Simulation summary

WIrB4 in P-6m2 by r²SCAN => principal component of the electric field gradient at the iridium site -19.3 ×10²¹ V/m², Ir-site field-gradient asymmetry parameter 0.00, magnitude of the Ir quadrupole coupling constant 380 MHz, maximum iridium nuclear quadrupole resonance (NQR) frequency 190 MHz
Ti6IrC4 in Cmcm, No. 63 by r²SCAN => principal component of the electric field gradient at the iridium site -24.6 ×10²¹ V/m², Ir-site field-gradient asymmetry parameter 0.01, magnitude of the Ir quadrupole coupling constant 485 MHz, maximum iridium nuclear quadrupole resonance (NQR) frequency 242 MHz
Cs2OsF6 in P-3m1, No. 164 by r²SCAN => principal component of the electric field gradient at the osmium site 39.4 ×10²¹ V/m², Os-site field-gradient asymmetry parameter 0.33
IrCuAu in P4/nmm, No. 129 by r²SCAN => principal component of the electric field gradient at the iridium site -3.74 ×10²¹ V/m², Ir-site field-gradient asymmetry parameter 0.00, magnitude of the Ir quadrupole coupling constant 73.9 MHz, maximum iridium nuclear quadrupole resonance (NQR) frequency 36.9 MHz
LaCuAuGa2 in Imm2, No. 44 by r²SCAN => principal component of the electric field gradient at the gold site 2.58 ×10²¹ V/m², Au-site field-gradient asymmetry parameter 0.41, magnitude of the Au quadrupole coupling constant 34.1 MHz, maximum gold nuclear quadrupole resonance (NQR) frequency 17.5 MHz
Y3Ir2 in R-3c by r²SCAN => principal component of the electric field gradient at the iridium site -18.7 ×10²¹ V/m², Ir-site field-gradient asymmetry parameter 0.00, magnitude of the Ir quadrupole coupling constant 370 MHz, maximum iridium nuclear quadrupole resonance (NQR) frequency 185 MHz
La3FeCu in C2/m, No. 12 by r²SCAN => principal component of the electric field gradient at the iron site 3.86 ×10²¹ V/m², Fe-site field-gradient asymmetry parameter 0.11, principal component of the electric field gradient at the copper site -5.34 ×10²¹ V/m², Cu-site field-gradient asymmetry parameter 0.26, magnitude of the Cu quadrupole coupling constant 28.4 MHz, maximum copper nuclear quadrupole resonance (NQR) frequency 14.4 MHz
Rh3Ir in P4/mmm, No. 123 by r²SCAN => principal component of the electric field gradient at the iridium site 0.81 ×10²¹ V/m², Ir-site field-gradient asymmetry parameter 0.00, magnitude of the Ir quadrupole coupling constant 15.9 MHz, maximum iridium nuclear quadrupole resonance (NQR) frequency 7.96 MHz